Computed values

compound, space group, functional, result
Cu2NpI6, "C2/m, monoclinic", r2SCAN+U+rVV10, cell volume per atom 37.4 Å³ per atom
Y2PdZn7, "P-4m2, tetragonal", r2SCAN, number of electrons in occupied 4d states per Y atom 2.6; EF-referenced center of mass of the occupied Y 4d partial DOS -2.00 eV; number of electrons in occupied 4d states per Pd atom 9.5; EF-referenced center of mass of the occupied Pd 4d partial DOS -3.11 eV; number of electrons in occupied 3d states per Zn atom 10; EF-referenced center of mass of the occupied Zn 3d partial DOS -7.45 eV
MgMnPt4Al2, R-3m, r2SCAN, CIELAB lightness 77; CIELAB a* 7; CIELAB yellow-blue coordinate b* 10; chroma C* 12
TiNi4Cu, F-43m, r2SCAN, CIELAB lightness 82; CIELAB a* 3; CIELAB yellow-blue coordinate b* -1; chroma C* 3
C20H18CdN2O10, "P-1, triclinic", r2SCAN, r2SCAN-calculated gap in the absence of spin-orbit effects 1.90 eV
SbO2, "Pnna, orthorhombic", r2SCAN, DOS effective mass md* of the conduction band 1.4 m0; Nc at 300 K 4e+19 cm^-3; CB1–CB2 separation 0.00 eV; hole mass 3.8 m0; hole DOS mass mdh 6.1 m0; valence band effective density of states Nv at 300 K 3.8e+20 cm^-3
K2Pa2S5, "Cmce, orthorhombic", r2SCAN+rVV10, mh* along c 3.2 m0; mh* along b 3.2 m0
Mn7Pd9, "I4/mmm, tetragonal", r2SCAN, magnetic moment 0.28 μB/atom